Simulation summary

Task: estimate the PBEsol+SOC result for VMn<sub>2</sub>Si (P4/mmm) (ε<sub>biax</sub> = -1.5% in the (001) plane).
Answer: magnetic moment 0.17 μB/atom

Task: estimate the TASK result for Pb<sub>2</sub>NiWO<sub>6</sub> (C2/m).
Answer: magnetic moment 0.20 μB/atom

Task: estimate the DFT-r2SCAN result for W<sub>3</sub>FeS<sub>4</sub> (P-1).
Answer: magnetic moment 0.50 μB/atom

Task: estimate the r²SCAN+rVV10 result for FrKMnF<sub>5</sub> (Pmmm).
Answer: magnetic moment 0.00 μB/atom